Computed values

When a statistically disordered mixed crystal of In0.5Al1.5O3 (space group R-3c, #167) is calculated with HSE, the calculated Eg is 5.29 eV.

We ran HSE on a statistically disordered mixed crystal of Ni1.5Co1.5V2O8 (space group Cmce, #64) and found that its calculated Eg is 3.38 eV.

We ran r²SCAN+rVV10 on Ba6RhN2 (space group C2/m, #12) and found that its calculated Eg is 0.00 eV.

When a random alloy of Ta2V0.5Ni0.5O6 (space group P42/mnm) is calculated with HSE, the calculated Eg is 1.59 eV.

We ran HSE on a random alloy of Ge0.75Pt0.25O2 (space group P42/mnm) and found that its calculated Eg is 3.10 eV.

We ran r²SCAN on V3Te4 (space group C2/m, #12) and found that its calculated Eg is 0.00 eV.

We ran HSE on a statistically disordered mixed crystal of Pb0.745Mg0.255S (space group Fm-3m, #225) and found that its calculated Eg is 1.57 eV.

We ran HSE on a random alloy of YScSi2O7 (space group C2/m) and found that its calculated Eg is 6.42 eV.